Calculated properties

We ran PET-OMat-S (machine-learned potential) on NiCuAl2(110) (Fm-3m) (thickness t = 6.2 Å) and found that its specific surface energy is 1.25 J/m^2.

When KAgF3 (Pm-3m) is calculated with SevenNet-l3i5 (machine-learned potential), the formation energy from the elements is -1.91 eV/atom.

We ran r²SCAN on a Pt dopant on a Sn site in hexagonal Fe3Sn (1 in every 6 substituted) (remark: doubtful: the cells may differ in a second way, such as a distortion that only some of them made, so their differences needn't come from the stated change) and found that its a is 5.474 Å, its lattice constant c is 4.300 Å, its mean distance between the dopant and its 12 nearest neighbours is 2.689 Å and its lattice volume change on a per-atom basis is -1.491 %.

We ran MACE-MPA-0 (machine-learned potential) on TaTiW4Re8 (Amm2) and found that its average volume per atom is 15.5 Å³ per atom.

When Ti2Si3 (P6_3/mmc) is calculated with r²SCAN, the a is 3.585 Å and the lattice constant c is 14.86 Å.

When a neutral H interstitial in Sn2Ge3Si3 (Amm2) (32-atom cell) is calculated with r²SCAN (remark: doubtful: the moment doesn't fit the electron count, so bands are partly filled on this k-mesh), the cell spin magnetic moment is 0.778 μ_B and the maximum local spin moment is 0.063 μ_B.

We ran LDA on a Ge dopant on a Si site (site 2 of 3) in Fe11Si5 (Pm-3m) (1 in every 10 substituted) and found that its density of electronic states g(E) within roughly 0.4 eV on either side of the Fermi level is 0.833 states/eV per atom, its cell spin magnetic moment is 26.6 μ_B and its maximum local spin moment is 2.718 μ_B.

When MnP-type ZrTe(110) (thickness t = 10.0 Å) is calculated with r²SCAN, the density of electronic states g(E) within roughly 0.2 eV on either side of the Fermi level is 0.675 states/eV per atom.

We ran HSE on ZrRuFeSn (F-43m) and found that its calculated band gap E_g is 1.27 eV.

We ran GGA-PBEsol on Hf4GePN2(11-20) (P-6m2) (thickness t = 4.9 Å) and found that its work function φ is 3.61 eV.

When a Na dopant on a Sr site in Ba2SrTaO6 (P2_1/c) (1 in every 4 substituted) is calculated with HSE (remark: doubtful: it includes the strain energy of another functional's geometry), the energy of substitution is 5.08 eV.

When a Ni dopant on an Al site in HfFePdAl (I-4m2) (1 in every 8 substituted) is calculated with GGA-PBEsol, the energy of substitution is 1.55 eV.

When a neutral O vacancy (next to 2 Ru) in Ba3Ru2ZnO9 (P-3m1) (30-atom cell, from the pure elements) is calculated with r²SCAN, the E_f is 3.67 eV.

We ran r²SCAN on a neutral native Li interstitial in Na2Li2ZrO4 (C2/m) (27-site supercell) and found that its maximum displacement of a host atom from its unrelaxed position is 0.500 Å.

When a Re dopant on a Nb site in LiNbO3 (Pm) (1 in every 6 substituted) is calculated with PET-OMat-S (machine-learned potential), the energy of substitution is 4.21 eV.

We ran r²SCAN on Sn2BiSbS5 (Cm) and found that its formation energy from the elements is -0.34 eV/atom.

When a neutral Co-on-Ir antisite defect (site 1 of 2) in Ti2Ir2CoCuAl2 (P-4m2) (32-site supercell) is calculated with r²SCAN, the density of electronic states g(E) within roughly 0.4 eV on either side of the Fermi level is 0.458 states/eV per atom, the spin polarization around the Fermi energy is 30.31 %, the cell spin magnetic moment is 6.089 μ_B and the maximum local spin moment is 1.433 μ_B.

We ran HSE on CoCuC8N12 (Cmmm) (remark: not the ground state; doubtful: the run may have ended in a false, metastable or unconverged electronic or spin state) and found that its maximum local spin moment is 0.924 μ_B.

We ran GGA-PBEsol on a (100) surface slab of RuCoNiAl (≈7-Å-thick layer) and found that its net spin moment is 0.61 μ_B/atom.

When a Cu dopant on a Si site in sinoite (Si2N2O) (1 in every 16 substituted) is calculated with r²SCAN (remark: doubtful: the cell isn't fully relaxed), the cell spin magnetic moment is 3 μ_B and the maximum local spin moment is 0.963 μ_B.

We ran r2SCAN+D3(BJ) on L12 NbRu3 and found that its density of electronic states g(E) within roughly 0.2 eV on either side of the Fermi level is 1.014 states/eV per atom and its average v_F is 5.228 10⁵ m/s.

When an Al dopant on a Si site (site 3 of 3) in Ge5Si3C6 (Cm) (1 in every 9 substituted) is calculated with r²SCAN, the energy of substitution is -0.04 eV.

When PtRhNiAl3 (I4/mmm) is calculated with GGA-PBEsol, the density of electronic states g(E) within roughly 0.4 eV on either side of the Fermi level is 0.378 states/eV per atom, the G_Hill is 81.44 GPa, the E_VRH is 214.6 GPa, the maximum zone-centre vibrational frequency of the computational cell is 361.2 cm-1, the ν (Hill average) is 0.318 and the v_L (polycrystal) is 5.731 km/s.

We ran r2SCAN+D3(BJ) on a neutral Sb-on-Te antisite defect (next to 2 Bi and 4 Sb) in BiSb5Se6Te3 (P1) (30-site supercell) and found that its mean radial shift ⟨Δr⟩ of the defect's first neighbours (negative if inward) is -0.073 Å and its maximum displacement of a host atom from its unrelaxed position is 0.256 Å.